First-principles data

| Crystal | Space group | Case | Theory | Result |
|---|---|---|---|---|
| zirconium monosulfide | - | film, in (100) orientation,, ~9 Å thick | DFT-r2SCAN | density of states within about 0.2 eV of the Fermi energy 0.520 states/eV per atom |
| cubic Rh$_4$ScY$_3$Te$_4$ | P$\bar{4}$3m, No. 215 | - | DFT-PBEsol | mean atomic volume 22 Å³/atom |